DFT results

[r2SCAN] monoclinic C1 Fe2 Ge2 La2 in C2/m: Ge-site Vzz = 10.9 ×10²¹ V/m², Ge quadrupolar asymmetry parameter ηQ = 0.57, absolute value of the nuclear quadrupole coupling constant of germanium = 51.5 MHz, highest-frequency Ge NQR line = 8.35 MHz, C-site Vzz = -2.41 ×10²¹ V/m², C quadrupolar asymmetry parameter ηQ = 0.22
[r2SCAN] rhombohedral potassium titanium vanadium oxide KTi2V3O12 in R-3c: K-site Vzz = -3.69 ×10²¹ V/m², K quadrupolar asymmetry parameter ηQ = 0.00, absolute value of the nuclear quadrupole coupling constant of potassium = 5.38 MHz, highest-frequency K NQR line = 2.69 MHz, Ti-site Vzz = -0.50 ×10²¹ V/m², Ti quadrupolar asymmetry parameter ηQ = 0.00
[r2SCAN+U] monoclinic H2 Mn1 O8 Se2 in P2_1/c: Mn-site Vzz = -1.37 ×10²¹ V/m², Mn quadrupolar asymmetry parameter ηQ = 0.48, absolute value of the nuclear quadrupole coupling constant of manganese = 10.9 MHz, highest-frequency Mn NQR line = 3.14 MHz
[r2SCAN] orthorhombic Ca2Zn4Al3 intermetallic in Cmce: Ca-site Vzz = 1.10 ×10²¹ V/m², Ca quadrupolar asymmetry parameter ηQ = 0.12, absolute value of the nuclear quadrupole coupling constant of calcium = 1.09 MHz, highest-frequency Ca NQR line = 0.233 MHz